Crystal  Symmetry  System  Theory  Remark  Depth of the donor charge transition level from the CBM [eV]  Energy separation between the deepest defect level and the nearest band edge [eV]
In3AlAs4  P-43m  Zn_i  a hydrogen-like model (on r2SCAN+rVV10's band mass)  a hydrogen-like estimate  0.01  0.02